DFT results

At the PBEsol level, the (010) surface of YWN3 (Pmc21) (17.7 Å film) shows an E$_{surf}$ of 1.1 J m-2. At the PBEsol level, the (10-10) surface of Y3PtPd2Sn3 (P-62m) (12.9 Å film) shows a density of states within about 0.2 eV of the Fermi energy of 0.577 states/eV per atom. At the HSE06 level, a substitutional Li impurity at the Ti site in Ti$_2$AlN MAX phase (1 in 16) shows a substitutional energy of 1.8 eV. At the PBEsol+D3(BJ) level, the (11$\bar{2}$0) KBiSe$_2$ surface (R3m) (4.2 Å film) (remark: doubtful: it includes the strain energy of another functional's geometry) shows an E$_{surf}$ of 0.6 J m-2. At the PBEsol level, a neutral Ge-on-Te antisite defect in UGeTe (I4/mmm) (30-atom cell, from the pure elements) shows a formation energy of 1.3 eV. At the r²SCAN+rVV10 level, a substitutional Ni impurity at the Si site in CdSiP$_2$ chalcopyrite (1 in 8) shows a substitutional energy of 2.0 eV. According to HSE06, a neutral N vacancy in V4CP2N (P-3m1) (32-atom cell, from the pure elements) (remark: doubtful: it includes the strain energy of another functional's geometry) has a formation energy of 1.1 eV. According to LDA, the (100) V$_2$WSi$_2$ surface (P4/mbm) (19.3 Å film) (remark: doubtful: it includes the strain energy of another functional's geometry) has an E$_{surf}$ of 2.8 J m-2.